DFT results

Mo (space group Im-3m), ordered alloy with Mg on 1 of 16 Mo sites, neutral Mo15Mg cell of symmetry Pm-3m, in tension along [100], other stresses relaxed
functional: r²SCAN
length of the most stretched Mo–Mo bond at 12.5% tensile strain: 3.659 Å
length of the most stretched Mo–Mo bond at 13.6% tensile strain: 3.709 Å
length of the most stretched Mo–Mo bond at 15% tensile strain: 3.773 Å
length of the most stretched Mo–Mo bond at 17.5% tensile strain: 3.888 Å